Simulation summary

Calculations on the (001) surface of Na2MgMnF6 in Pna21 with r²SCAN+U yield an E_surf of 0.68 J/m².